Simulation summary

Formula & Symmetry & Theory & Interband ε2 (3 eV) & Interband ε2 (5 eV) \\
\hline
MgNbAu$_{2}$ & P4/mmm & r²SCAN & 13 & 7.0 \\